Calculated properties

a parallel bilayer of WS2 sliding from AbA BcB to AbA CaC stacking, under a vertical pressure of 2 GPa, sites lettered from the bottom, anions in capitals by optB86b-vdW (remark: not checked against measurements) -> unit-cell parameter frozen at the single-layer value 3.168 Å, change in the electrostatic potential jump, upper minus lower vacuum 173.3 mV, switchable 2D polarization (half the absolute change in out-of-plane dipole moment per unit area) 0.767 pC/m, monolayer (1L) 2D stiffness C11 151.2 N/m, monolayer (1L) 2D stiffness C12 31.5 N/m
4-layer stack of H-MoTe2 in AbA BcB AbA BaB stacking, stacking sequence read from the bottom up, capital letters denote anions by rev-vdW-DF2 (remark: not checked against measurements) -> unit-cell parameter frozen at the single-layer value 3.523 Å, interlayer adhesion energy per interface 23.21 meV/Å^2, electrostatic potential of the top vacuum region relative to the bottom one -0.3 mV, vertical 2D polarization (up is positive) -0.003 pC/m
monolayer PtSe2 on monolayer SnS2 (parallel, AbC AbC → AbC BcA sliding), atomic planes listed from the bottom, A/B/C for anions, layers strained to share one in-plane unit cell by rev-vdW-DF2 (remark: not checked against measurements) -> unit cell length a 3.695 Å, change in the electrostatic potential jump, upper minus lower vacuum 73.2 mV, switchable 2D polarization (half the absolute change in out-of-plane dipole moment per unit area) 0.324 pC/m
5-layer stack of MoS2 in AbA CaC BcB CaC AbA stacking, stacking sequence read from the bottom up, capital letters denote anions by optB86b-vdW (remark: not checked against measurements) -> unit-cell parameter frozen at the single-layer value 3.161 Å, interlayer adhesion energy per interface 25.23 meV/Å^2, electrostatic potential of the top vacuum region relative to the bottom one 0.0 mV, vertical 2D polarization (up is positive) 0.000 pC/m
a parallel bilayer of SnS2 sliding from AbC AbC to AbC BcA stacking, sites lettered from the bottom, anions in capitals by rev-vdW-DF2 (remark: not checked against measurements) -> unit-cell parameter frozen at the single-layer value 3.676 Å
antiparallel bilayer SnSe2 sliding from AbC AcB to AbC BaC stacking, out-of-plane pressure of 2 GPa, stacking labeled bottom to top, anions in uppercase by optB86b-vdW (remark: not checked against measurements) -> unit-cell parameter frozen at the single-layer value 3.831 Å, change in the electrostatic potential jump, upper minus lower vacuum -87.7 mV, switchable 2D polarization (half the absolute change in out-of-plane dipole moment per unit area) 0.388 pC/m, monolayer (1L) 2D stiffness C11 62.9 N/m, monolayer (1L) 2D stiffness C12 15.0 N/m
3-layer stack of BN in Ab Ba Ab stacking, stacking sequence read from the bottom up, capital letters denote anions by optB86b-vdW (remark: not checked against measurements) -> unit-cell parameter frozen at the single-layer value 2.510 Å, interlayer adhesion energy per interface 24.81 meV/Å^2, electrostatic potential of the top vacuum region relative to the bottom one 0.0 mV, vertical 2D polarization (up is positive) 0.000 pC/m
a 4-layer stack of WSi2N4 in AbBcBbA BcCaCcB CaAbAaC AbBcBbA stacking, sites lettered from the bottom, anions in capitals by rev-vdW-DF2 (remark: not checked against measurements) -> unit-cell parameter frozen at the single-layer value 2.909 Å, interlayer adhesion energy per interface 23.63 meV/Å^2, electrostatic potential of the top vacuum region relative to the bottom one 419.7 mV, vertical 2D polarization (up is positive) 3.716 pC/m